Simulation summary

## individual Zr atom on the (100) surface of Al
transition-state theory on RPBE with r2SCAN+rVV10's prefactor results
remark: the same calculation in r2SCAN+rVV10 missed its lab check on barriers; the prefactor is assumed, and may be tenfold off
single-path rate of place exchange between adatom and surface atom at 25 °C: 3.1e+09 s⁻¹
single-path rate of place exchange between adatom and surface atom at 100 °C: 1.3e+10 s⁻¹
single-path rate of place exchange between adatom and surface atom at 250 °C: 6.3e+10 s⁻¹
single-path rate of place exchange between adatom and surface atom at 400 °C: 1.5e+11 s⁻¹